Computed values

HSEsol gives a sheet of AuTlI4 (space group P21/c) (1 layer) a theoretical smallest direct gap of 1.378 eV.

SCAN predicts that TiVCu3In3 (space group P4mm) has a density of states within about 0.4 eV of the Fermi level of 0.670 states/eV per atom.

r2SCAN predicts that Bi2In2Ca5Sr3 (space group Fmm2) has a formation energy of -0.64 eV per atom.

r2SCAN gives HfMgB4 (space group Pmmm) a lattice constant a of 3.119 Å, a lattice constant b of 3.477 Å and a lattice constant c of 5.367 Å.

r2SCAN+D3(BJ) predicts that GaCuPCl (space group I212121) has a theoretical widest gap near the Fermi level of 1.180 eV and a theoretical gap between filled and empty levels of 1.180 eV.

PBE predicts that NbZrC2 (space group R-3m) (remark: doubtful: it includes the strain energy of another functional's geometry) has a formation energy of -0.78 eV per atom.

PBEsol predicts that a (010) slab of BiSb3Te6 (space group Cm) (6.4 Å thick) has a density of states within about 0.2 eV of the Fermi level of 0.397 states/eV per atom.

PBE gives a neutral aluminum-on-phosphorus antisite (AlP) in Al2NP (space group P3m1) (36-atom simulation cell, with respect to the elemental phases) a formation energy of 3.49 eV.

PBE+D3(BJ) predicts that Cd2P3I (space group C2/c) (remark: doubtful: it includes the strain energy of another functional's geometry) has a formation energy of -0.32 eV per atom.

PBE predicts that the (010) surface of SnGeSi (space group Cm) (8.4 Å film, hydrogen-capped) has a distance between the film's outermost nuclei other than H of 6.385 Å and a shortest distance between two atoms other than H of 2.353 Å.

PBE gives a (110) slab of Pd2BC2 (space group I4/mmm) (6.1 Å thick) a surface energy of 0.85 J/m².

HSE06 gives a (11-20) slab of KO3Br (space group R3m) (17.8 Å thick) (remark: doubtful: the run may have ended in a false, metastable or unconverged electronic or spin state) an ionization potential of 7.32 eV.